Simulation summary

| Compound | Symmetry | Functional | Largest spin moment on one atom [μB] |
|---|---|---|---|
| Ag2CdVF8 | I-4 | r²SCAN | 1.080 |
| tetragonal Ba1 Fe1 La2 O5 | P4/mbm, #127 | r²SCAN | 3.570 |